Calculated properties

Q: What does MACE-MPA-0 (machine-learned potential) give for Co$_{7}$Ir$_{5}$ (P3m1) (remark: not the ground state)?
A: The shear modulus (Hill average) is 134.8 GPa, the Young's modulus (Hill average) is 347.6 GPa, the elastic constant C11 is 524.9 GPa, the elastic constant C12 is 209.0 GPa, the elastic constant C13 is 148.4 GPa and the elastic constant C33 is 432.8 GPa.

Task: estimate the PET-OMAD-S (machine-learned potential) result for La4Zn3 (R-3).
Answer: shear modulus (Hill average) 8.24 GPa, Young's modulus (Hill average) 23.38 GPa, elastic constant C11 70.93 GPa, elastic constant C12 42.57 GPa, elastic constant C13 29.90 GPa and elastic constant C33 89.85 GPa

Task: estimate the PET-OMat-S (machine-learned potential) result for Cd$_{2}$SrK$_{2}$Te$_{4}$ (C2/m).
Answer: shear modulus (Hill average) 7.08 GPa, Young's modulus (Hill average) 18.52 GPa, Poisson's ratio (Hill average) 0.308, longitudinal speed of sound in a polycrystal 2.405 km/s, transverse speed of sound in a polycrystal 1.268 km/s and elastic Debye temperature 125.8 K

Task: estimate the PET-OMAD-S (machine-learned potential) result for YPd2Al3 (P6/mmm).
Answer: shear modulus (Hill average) 64.25 GPa, Young's modulus (Hill average) 161.6 GPa, elastic constant C11 181.4 GPa, elastic constant C12 61.96 GPa, elastic constant C13 72.03 GPa and elastic constant C33 237.0 GPa

Task: estimate the PET-OMat-S (machine-learned potential) result for ordered Mg$_{0.25}$Zn$_{0.25}$Hg$_{0.5}$Se$_{0.25}$Te$_{0.75}$ (Aem2).
Answer: shear modulus (Hill average) 15.57 GPa, Young's modulus (Hill average) 41.00 GPa, highest zone-centre vibration of the computed cell 256.1 cm⁻¹, energy relative to the Pmm2 order -6.737 meV/atom, Poisson's ratio (Hill average) 0.317 and longitudinal speed of sound in a polycrystal 3.085 km/s

Q: What does MACE-MPA-0 (machine-learned potential) give for AuPdSr$_{6}$Ba$_{4}$ (Pmmm)?
A: The shear modulus (Hill average) is 7.12 GPa, the Young's modulus (Hill average) is 18.19 GPa, the Poisson's ratio (Hill average) is 0.277, the longitudinal speed of sound in a polycrystal is 2.479 km/s, the transverse speed of sound in a polycrystal is 1.377 km/s and the elastic Debye temperature is 123.3 K.

Q: What does PET-OMat-S (machine-learned potential) give for Pt$_{3}$C (P6$_{3}$22)?
A: The shear modulus (Hill average) is 37.57 GPa, the Young's modulus (Hill average) is 107.0 GPa, the elastic constant C11 is 270.6 GPa, the elastic constant C12 is 215.1 GPa, the elastic constant C13 is 215.8 GPa and the elastic constant C33 is 267.0 GPa.

Q: What does PET-MAD-S 1.6 (machine-learned potential) give for Zr$_{6}$CO$_{2}$ (P$\bar{3}$1m) (in the unit cell of Ti$_{6}$CO$_{2}$)?
A: The shear modulus (Hill average) is 128.9 GPa, the Young's modulus (Hill average) is 350.8 GPa, the elastic constant C11 is 594.4 GPa, the elastic constant C12 is 304.5 GPa, the elastic constant C13 is 351.1 GPa and the elastic constant C33 is 574.5 GPa.

Q: What does PET-OMat-S (machine-learned potential) give for Ni$_{3}$CuSr$_{2}$P$_{4}$ (P$\bar{4}$m2)?
A: The shear modulus (Hill average) is 57.66 GPa, the Young's modulus (Hill average) is 144.5 GPa, the elastic constant C11 is 167.6 GPa, the elastic constant C12 is 59.49 GPa, the elastic constant C13 is 65.06 GPa and the elastic constant C33 is 163.6 GPa.

Q: What does PET-OMat-S (machine-learned potential) give for Ni$_{2}$RuTi$_{2}$Si$_{5}$ (P4/mmm)?
A: The shear modulus (Hill average) is 27.10 GPa, the Young's modulus (Hill average) is 77.03 GPa, the elastic constant C11 is 214.1 GPa, the elastic constant C12 is 114.0 GPa, the elastic constant C13 is 148.0 GPa and the elastic constant C33 is 226.4 GPa.

Q: What does MACE-MPA-0 (machine-learned potential) give for Co$_{5}$MnP (P4/mmm)?
A: The shear modulus (Hill average) is 95.87 GPa, the Young's modulus (Hill average) is 242.9 GPa, the elastic constant C11 is 265.4 GPa, the elastic constant C12 is 116.2 GPa, the elastic constant C13 is 132.0 GPa and the elastic constant C33 is 271.2 GPa.

Q: What does PBEsol give for TiPt (P2$_{1}$3) (in the unit cell of PtAl)?
A: The shear modulus (Hill average) is 5.17 GPa, the Young's modulus (Hill average) is 15.43 GPa, the elastic constant C11 is 291.7 GPa, the elastic constant C12 is 280.8 GPa, the elastic constant C44 is 4.99 GPa and the Poisson's ratio (Hill average) is 0.491.